First-principles data

crystal  symmetry  observed  theory  remark  result
HoAs(100) [Fm$\bar{3}$m]/YCuS$_2$(100) [Pnma]  -  -  r²SCAN+rVV10  this method failed a lab check: work of separation  work of separation (WoS) 0.872 J m⁻²
a-SiO$_2$/(Sc,Na)O$_x$/a-HfO$_2$ (Sc:Na = 75:25 in the interlayer)  -  -  r2SCAN  a learned potential made the glass  ΔV$_T$ -0.631 V; thickness increment Δt 1.94 Å; E$_{form}$ per cation w.r.t. crystalline oxide -0.210 eV
Hf$_2$Ti$_2$N$_3$  C2/m, no. 12  -  r2SCAN  -  B$_0$ 232 GPa
SrH$_2$(001) [Pnma] on top of Ag$_2$GeS$_3$(010) [Cmc2$_1$]  -  -  r²SCAN+rVV10 with HSE06 band edges  -  valence band lineup (SrH$_2$ measured from Ag$_2$GeS$_3$) -0.296 eV; conduction band lineup (SrH$_2$ measured from Ag$_2$GeS$_3$) 2.29 eV
Ga contact on Si(100)  -  Ga on Si: Schottky barrier for electrons 0.72 eV (C-V)  r²SCAN with HSE06 band edges  -  n-type SBH 0.752 eV; p-type SBH 0.367 eV
Si(100) [Fd$\bar{3}$m]/LaAlO$_3$(01$\bar{1}$2) [R$\bar{3}$c], fit 3  -  -  r²SCAN+rVV10  -  shortest film–substrate distance 1.66 Å
cubic cadmium monosulfide  F$\bar{4}$3m, no. 216  CdS (hexagonal, P63mc): bulk modulus 59 GPa (polycrystal, 293 K)  r²SCAN+rVV10  -  B$_0$ 63 GPa
Ge/In$_{0.375}$Al$_{0.25}$Ga$_{0.375}$As$_{0.5625}$P$_{0.4375}$ heterostructure (substrate: In$_{0.25}$Al$_{0.75}$As(110))  -  -  HSE06 + SOC  -  valence band lineup (Ge measured from In$_{0.375}$Al$_{0.25}$Ga$_{0.375}$As$_{0.5625}$P$_{0.4375}$) 0.912 eV; calculated E$_g$(Ge) 0.291 eV; calculated E$_g$(In$_{0.375}$Al$_{0.25}$Ga$_{0.375}$As$_{0.5625}$P$_{0.4375}$) 1.53 eV
Fe$_3$Si(111) [Fm$\bar{3}$m]/BaF$_2$(111) [Fm$\bar{3}$m]  -  -  r²SCAN+rVV10  this method failed a lab check: work of separation  work of separation (WoS) 0.665 J m⁻²
Pt2Si on Ge(001)  -  -  r²SCAN with HSE06 band edges  -  n-type SBH 0.682 eV; p-type SBH -0.0290 eV
CaSnO$_3$(010) [Pnma]/ZrO$_2$(001) [P4$_2$/nmc]  -  -  r²SCAN+rVV10  -  work of separation (WoS) 1.77 J m⁻²; shortest film–substrate distance 2.00 Å; interface dipole barrier -1.07 eV
Pnma Pd3B(001) on F-43m BeTe(110)  -  -  r²SCAN+rVV10 with HSE06 band edges  this method failed a lab check: a barrier's change between two metals on one substrate  n-type SBH 1.64 eV; p-type SBH 0.740 eV
VFeSb  F$\bar{4}$3m, no. 216  -  r2SCAN  -  mass per unit volume 7.56 g/cm3; E$_{hull}$ (compound itself excluded from the hull) 66 meV per atom; E$_{coh}$ per atom 4.09 eV per atom; DOS(E$_F$) 0.22 per eV per atom
Ge$_2$ON$_2$(100) [Cmc2$_1$]/CuGaS$_2$(101) [I$\bar{4}$2d]  -  -  r²SCAN+rVV10  -  work of separation (WoS) 1.71 J m⁻²; shortest film–substrate distance 1.81 Å; interface dipole barrier 2.26 eV
amorphous Al$_2$O$_3$ with a W$_3$Os overlayer  -  -  r²SCAN with HSE06 band edges  a learned potential made the glass; doubtful  p-type SBH 4.20 eV
Im-3m Nb(100) on Fm-3m LuS(100)  -  -  r²SCAN+rVV10  -  work of separation (WoS) 2.06 J m⁻²; shortest film–substrate distance 2.52 Å; contact potential difference Φ(Nb) − Φ(LuS) 1.19 eV
Pd(111)/single-layer SnSe  -  -  r²SCAN+rVV10  -  work of separation without relaxation 1.94 J m⁻²; interfacial spacing 2.16 Å; WF of the contact 5.32 eV; vacuum-level shift ΔE$_{vac}$ upon sheet adsorption -1.23 eV
In contact on AlGaSb$_2$(110)  -  -  r²SCAN with HSE06 band edges  this method failed a lab check: a barrier's change between two contacts on one III–V crystal; this method failed a lab check: a barrier's change between two nitrides or other such compounds on Si or Ge  n-type SBH 0.624 eV; p-type SBH 0.224 eV
WN(10$\bar{1}$0) [P$\bar{6}$m2]/ScPtSb(100) [F$\bar{4}$3m]  -  -  r²SCAN+rVV10  this method failed a lab check: work of separation  work of separation (WoS) 1.39 J m⁻²
MgPd(100) [Pm$\bar{3}$m]/RhSi(100) [P2$_1$3]  -  -  r²SCAN+rVV10  -  work of separation (WoS) 2.96 J m⁻²; shortest film–substrate distance 2.27 Å; contact potential difference Φ(MgPd) − Φ(RhSi) 0.00254 eV
Cu(100) [Fm$\bar{3}$m]/CoAsS(100) [Pca2$_1$], fit 4  -  -  r²SCAN+rVV10  this method failed a lab check: work of separation  work of separation (WoS) 2.04 J m⁻²
ZrRh$_3$(111) [Pm$\bar{3}$m]/SrSb$_2$O$_6$(11$\bar{2}$0) [P$\bar{3}$1m]  -  -  r²SCAN+rVV10  this method failed a lab check: work of separation  work of separation (WoS) 3.04 J m⁻²
film of V(110) on AlF$_3$(01$\bar{1}$2) (rhombohedral trifluoride structure)  -  -  r²SCAN+rVV10  this method failed a lab check: a work of adhesion's change between two substrates  interfacial cleavage energy 1.10 J m⁻²; min(W$_{sep}$, 2γ_metal) 1.10 J m⁻²; contact angle 128 °
CaFI on Bi2Se3  -  -  r²SCAN+rVV10 with HSE06 band edges  this method failed a lab check: barrier for holes  valence band lineup (Bi$_2$Se$_3$ measured from CaFI) 0.699 eV
bilayer with InOBr on top of PtSe$_2$  -  -  HSE06 with r²SCAN's spin-orbit shift  -  calculated E$_g$(PtSe$_2$) 1.74 eV; calculated E$_g$(InOBr) 3.65 eV
NaNi4Cd8  I4/mmm  -  r2SCAN  -  net magnetic moment μ 0.00 μB per atom
P6/mmm YSi2(10-11) on R3c BiFeO3(11-20)  -  -  r²SCAN+rVV10  -  shortest film–substrate distance 1.65 Å; interface dipole barrier -0.390 eV
Al(111) [Fm$\bar{3}$m]/KLaO$_2$(0001) [R$\bar{3}$m]  -  -  r²SCAN+rVV10  this method failed a lab check: work of separation  work of separation (WoS) 0.282 J m⁻²
Cmcm BaPd(010) on R3m Ga3PO7(11-20)  -  -  r²SCAN+rVV10  -  shortest film–substrate distance 2.39 Å; interface dipole barrier -3.48 eV
Zr$_2$Ni(110) [I4/mcm] on a CaF$_2$(111) [Fm$\bar{3}$m] substrate  -  -  r²SCAN+rVV10 with HSE06 band edges  this method failed a lab check: a barrier's change between two metals on one substrate  n-type SBH 2.51 eV; p-type SBH 6.99 eV
CuBS$_2$(101) [I$\bar{4}$2d]/HfZrO$_4$(001) [P$\bar{1}$] [baddeleyite (001)]  -  -  r²SCAN+rVV10  -  work of separation (WoS) 0.921 J m⁻²; shortest film–substrate distance 1.87 Å; interface dipole barrier 0.128 eV
P6/mmm YCu5(11-21) on F-43m BP(110)  -  -  r²SCAN+rVV10  this method failed a lab check: work of separation  work of separation (WoS) 2.56 J m⁻²